Q: What does r2SCAN+rVV10//rev-vdW-DF2 give for CH3CHC(O)CHCHCCH* + O* → CH2CHC(O)CHCHCCH* + OH* on Mo(110) (remark: the same calculation in rev-vdW-DF2 missed its lab check)?
A: The activation barrier from the separately adsorbed reactants is 1.44 eV.

Task: estimate the RPBE//rev-vdW-DF2 result for the reaction Ru(C2H5)Cp(CO)2* + O* → Ru(cyclo[CCHCHCHCH])(C2H5)(CO)2* + OH* on Ru(0001).
Answer: activation barrier from the separately adsorbed reactants 1.38 eV